InBP2 (space group P3m1), -0.75% biaxial strain in the (0001) plane
functional: DFT-r2SCAN
unit cell dimension a: 3.618 Å
unit-cell parameter c: 12.64 Å
crystal density: 4.346 g/cm^3
⟨dNN⟩: 2.168 Å
shortest P–neighbor distance in the first coordination shell: 1.954 Å
maximum first-shell P–neighbour separation r_max: 2.465 Å

GaAl3SbAs3 (space group P3m1), -1.2% biaxial strain in the (0001) plane
functional: DFT-HSE06
unit cell dimension a: 4.040 Å
unit-cell parameter c: 13.56 Å
crystal density: 4.309 g/cm^3
⟨dNN⟩: 2.479 Å
shortest As–neighbor distance in the first coordination shell: 2.461 Å
maximum first-shell As–neighbour separation r_max: 2.472 Å

hexagonal Hf6Sb2V (space group No. 189), at 6 GPa
functional: DFT-r2SCAN
unit cell dimension a: 7.575 Å
unit-cell parameter c: 3.638 Å
crystal density: 12.54 g/cm^3
⟨dNN⟩: 2.786 Å
shortest Hf–neighbor distance in the first coordination shell: 2.590 Å
maximum first-shell Hf–neighbour separation r_max: 3.638 Å

tetragonal La2P3Pd4 (space group No. 119)
functional: DFT-PBEsol
unit cell dimension a: 4.151 Å
unit-cell parameter c: 19.13 Å
crystal density: 8.024 g/cm^3
⟨dNN⟩: 2.545 Å

Ti4AuAsO2 (space group P-6m2)
functional: DFT-r2SCAN
unit cell dimension a: 3.191 Å
unit-cell parameter c: 12.07 Å
crystal density: 7.724 g/cm^3
⟨dNN⟩: 2.264 Å

orthorhombic Ga2InLaPd (space group No. 44), +3% (100) biaxial strain
functional: DFT-r2SCAN
unit cell dimension a: 4.264 Å
lattice parameter b: 4.621 Å
unit-cell parameter c: 11.36 Å
crystal density: 7.415 g/cm^3
⟨dNN⟩: 2.695 Å
shortest In–neighbor distance in the first coordination shell: 2.687 Å

trigonal AlAs3Ga3N (space group No. 156)
functional: DFT-r2SCAN
unit cell dimension a: 3.821 Å
unit-cell parameter c: 12.55 Å
crystal density: 4.967 g/cm^3
⟨dNN⟩: 2.263 Å

C10H6Cl2AuI4N2 (space group P-1)
functional: r2SCAN+D3(BJ)
unit cell dimension a: 6.739 Å
lattice parameter b: 8.584 Å
unit-cell parameter c: 8.829 Å
crystal density: 3.469 g/cm^3
⟨dNN⟩: 1.465 Å

rhombohedral Bi2KO6Ru (space group No. 146), -3.6% (0001) biaxial strain
functional: DFT-PBEsol
unit cell dimension a: 5.559 Å
unit-cell parameter c: 16.38 Å
crystal density: 7.436 g/cm^3
⟨dNN⟩: 2.063 Å
shortest Bi–neighbor distance in the first coordination shell: 2.175 Å
maximum first-shell Bi–neighbour separation r_max: 2.523 Å

Fe3Co3Pt2 (space group Fmmm)
functional: DFT-PBEsol
unit cell dimension a: 7.253 Å
lattice parameter b: 7.290 Å
unit-cell parameter c: 7.291 Å
crystal density: 12.66 g/cm^3
⟨dNN⟩: 2.571 Å
shortest Fe–neighbor distance in the first coordination shell: 2.571 Å

monoclinic AgAuBr5 (space group No. 12), +1.6% (100) biaxial strain
functional: r2SCAN+D3(BJ)
unit cell dimension a: 11.85 Å
lattice parameter b: 5.228 Å
unit-cell parameter c: 7.905 Å
crystal density: 5.151 g/cm^3
⟨dNN⟩: 2.494 Å
shortest Au–neighbor distance in the first coordination shell: 2.444 Å

Ga2Al2BAs5 (space group Cm), Cm order with 53% unlike pairs
functional: DFT-HSE06
unit cell dimension a: 3.865 Å
lattice parameter b: 6.724 Å
unit-cell parameter c: 8.755 Å
crystal density: 4.629 g/cm^3
⟨dNN⟩: 2.307 Å